Computed values

r2SCAN gives a neutral selenium antisite on the palladium site in Pd2Se3 in R-3c, No. 167 (selenium-rich, 30 atoms/cell) (remark: doubtful: it includes the strain energy of another functional's geometry) a defect formation energy of 1.5 eV.

PBEsol gives silicon at the germanium position in LaTaGe in P4/nmm, No. 129 (1/8 substitution) a substitutional energy of 0.0 eV.

BEEF-vdW predicts that Hf3VS4Se4 in Pm, No. 6 (remark: doubtful: it includes the strain energy of another functional's geometry) has an E_form of -1.3 eV per atom.

LDA predicts that a neutral silicon-site vacancy (site 4 of 6) in GeSi6C in Pmm2, No. 25 (32 atoms/cell) has an electronic density of states near the Fermi level (within about 0.4 eV) of 0.131 states/eV per atom.